Simulation summary

| formula | symmetry | case | method | result | measured |
|---|---|---|---|---|---|
| HfZr4In | P4/mmm | - | DFT-PBEsol | density of states within about 0.2 eV of the Fermi level 1.144 states/eV per atom; shear modulus (Hill average) 33.29 GPa; Young's modulus (Hill average) 89.93 GPa; elastic constant C11 161.6 GPa; elastic constant C12 46.03 GPa; elastic constant C13 91.43 GPa | - |
| Dy2O2Se | No. 164 | - | HSEsol | density of states within about 0.2 eV of the Fermi level 1.096 states/eV per atom; spin polarisation near the Fermi level -100 %; largest spin moment on one atom 4.901 μB | ordered moment = 9 μB (for Dy, 1.5 K) |
| Zr2CoNiSi2 | No. 12 | under uniaxial strain of -0.75% in the [100] direction | optB86b-vdW | density of states within about 0.2 eV of the Fermi level 0.596 states/eV per atom | - |
| Ir2NiCuAl6 | Amm2 | - | DFT-HSE06 | density of states within about 0.2 eV of the Fermi level 0.246 states/eV per atom | - |